Simulation summary

AgPd$_2$Se$_3$ in P$\bar{3}$m1, trigonal | DFT (r2SCAN) | small-sphere absorption in water over the 400–700 nm range: 14 μm²/μm³ | small-sphere absorption in water over the 700–1350 nm range: 3.6 μm²/μm³
Ni$_2$RhSn$_4$ in R$\bar{3}$m, rhombohedral | DFT (r2SCAN) | small-sphere absorption in water over the 400–700 nm range: 13 μm²/μm³ | small-sphere absorption in water over the 700–1350 nm range: 6.2 μm²/μm³
LaCoSiN in P4/nmm, tetragonal | DFT (r2SCAN) | small-sphere absorption in water over the 400–700 nm range: 14 μm²/μm³ | small-sphere absorption in water over the 700–1350 nm range: 9.0 μm²/μm³
GdNi$_2$O$_4$ in Fd$\bar{3}$m, cubic | r2SCAN+U | small-sphere absorption in water over the 400–700 nm range: 15 μm²/μm³ | small-sphere absorption in water over the 700–1350 nm range: 11 μm²/μm³
Zr$_2$TaMo in P4mm, tetragonal | DFT (r2SCAN) | small-sphere absorption in water over the 400–700 nm range: 13 μm²/μm³ | small-sphere absorption in water over the 700–1350 nm range: 4.8 μm²/μm³
Y2Ru2Si in C2/c | DFT (r2SCAN) | small-sphere absorption in water over the 400–700 nm range: 12 μm²/μm³ | small-sphere absorption in water over the 700–1350 nm range: 4.5 μm²/μm³
LaIr$_6$Ge$_4$ in P$\bar{6}$m2, hexagonal | DFT (r2SCAN) | small-sphere absorption in water over the 400–700 nm range: 11 μm²/μm³ | small-sphere absorption in water over the 700–1350 nm range: 4.7 μm²/μm³
Ti$_4$Ta$_2$Mo in P$\bar{1}$, triclinic | DFT (r2SCAN) | small-sphere absorption in water over the 400–700 nm range: 14 μm²/μm³ | small-sphere absorption in water over the 700–1350 nm range: 4.3 μm²/μm³